Computed values

4H-SiC, Sc-on-Si substitution, 4H polytype, charge 0, spin 1/2, on the quasi-cubic site of Si, about Cs symmetry, nucleus: C with 4 Si at 1.87 to 1.90 Å, 2.82 Å from the atom with the most spin, mean of 2 alike by HSE -> isotropic ¹³C hyperfine coupling a 11.9 MHz, axial ¹³C hyperfine coupling b (A∥ = a + 2b) 7.76 MHz, net spin on the atom (in its Voronoi cell) 0.068 electrons, net s spin on the atom (in its PAW sphere) 0.003 electrons, net p spin on the atom (in its PAW sphere) 0.042 electrons